{"formula": "cadmium copper oxide (CdCuO₂)", "sg": "R3m", "xc": "WC", "density of states within about 0.2 eV of the Fermi level [states/eV per atom]": 0.759, "mean Fermi velocity [10⁵ m/s]": 2.052, "largest spin moment on one atom [μB]": 0.001}
{"formula": "potassium aluminum niobium oxide (KAlNb₂O₆)", "sg": "I4̄2m", "xc": "DFT (PBEsol)", "density [g/cm³]": 4.979, "mean distance to the nearest neighbour [Å]": 2.016, "lattice constant a [Å]": 5.455, "lattice constant c [Å]": 7.796, "mean distance from the Al site to its 4 nearest neighbours [Å]": 1.927}